Computed values

1. orthorhombic AlAgO$_{2}$(1 0 0), film thickness 10.7 Å: DFT-r2SCAN ionization potential 5.46 eV
2. ordered Ba$_{0.8}$Ca$_{0.2}$Te(11-20) (space group R-3m, rhombohedral), film thickness 7.2 Å: HISS ionization potential 4.27 eV
3. CdPb$_{4}$Te$_{5}$, (100)-oriented film, ~8 Å slab cut parallel to the {322} planes of the cubic parent structure: DFT-r2SCAN ionization potential 4.73 eV
4. ordered Hg$_{0.2}$Zn$_{0.8}$S$_{0.4}$Te$_{0.6}$(11-20) (space group R3m, rhombohedral), film thickness 4.1 Å: DFT-r2SCAN ionization potential 5.83 eV
5. orthorhombic-I ZrO2 (space group Pbca), (010) surface, 10.0 Å film: HISS ionization potential 8.79 eV
6. BaSn2Te3 (space group Pmc21), (110) surface, 12.3 Å film: DFT (LDA) ionization potential 4.85 eV
7. NaBGeO$_{4}$(1 0 0) (space group I-4, tetragonal), film thickness 9.6 Å: DFT-r2SCAN ionization potential 6.58 eV
8. Ag$_{2}$SrLi$_{2}$P$_{2}$(10-11) (space group R-3m, rhombohedral), film thickness 7.4 Å: DFT-HSE06 ionization potential 3.61 eV
9. Cs2PbBrI3 (space group Immm), (100) surface, 8.8 Å film: MS0 ionization potential 5.12 eV
10. Cu$_{2}$SiSe$_{3}$(1 0 0) (space group Cmc2$_{1}$, orthorhombic), film thickness 17.2 Å: r2SCAN+D4 ionization potential 4.94 eV
11. PbPo(1 1 0) (space group Fm-3m, cubic), film thickness 7.0 Å: TASK ionization potential 4.23 eV
12. CsRbIn2O2 (space group Cm), (010) surface, 3.6 Å film: TASK (remark: doubtful: the cells may differ in a second way, such as a distortion that only some of them made, so their differences needn't come from the stated change) ionization potential 3.09 eV
13. ordered Zr$_{0.75}$Ti$_{0.25}$Se$_{2}$ (space group R-3m, rhombohedral), 2D sheet, 1L: DFT-r2SCAN ionization potential 5.78 eV
14. AgIBr$_{2}$(1 0 0) (space group C2/m, monoclinic), film thickness 7.4 Å: DFT-HSE06 ionization potential 6.44 eV
15. TiSnPt2Se8 (space group Cm), sheet, 2 layers: r2SCAN+D3(BJ) ionization potential 5.58 eV
16. InIrO$_{4}$(0 0 1) (space group P2$_{1}$/c, monoclinic), film thickness 5.2 Å: DFT-r2SCAN ionization potential 5.99 eV